DFT results

1. Nb3W4Mo (Cmm2), biaxially strained by -2% in the (001) plane: vdW-DF average DOS within approximately ±0.2 eV of the Fermi level 0.651 states/eV per atom, energy relative to the unstrained structure 17.27 meV atom⁻¹, mean biaxial stress (tension positive) -8.133 GPa
2. Zn2SeTe (P3m1): GGA-PBEsol lowest Γ-point phonon frequency excluding acoustic modes (imaginary reported as negative) 41.43 cm-1
3. GaB3N2Sb2 (P3m1): rev-vdW-DF2 formation enthalpy 0.29 eV atom⁻¹
4. NiAs-type BaO: MACE-MPA-0 (machine-learned potential) V/N 21.6 A^3/atom
5. TaSbO5 (I4mm): r2SCAN+rVV10 me* 0.95 m0
6. BaCaSn2O6 (P4/mmm): r²SCAN (remark: without LO-TO splitting) highest optical phonon frequency at Γ 808 cm-1
7. Ga2AlN3 (P3m1): GGA-PBE me* 0.22 m0
8. Ca4Cr3O10 (I4/mmm): PBE+U formation enthalpy -2.64 eV atom⁻¹